Simulation summary

Calculations on Sr2AgO2F2 (No. 139) with r2SCAN yield a calculated band gap of 0.00 eV.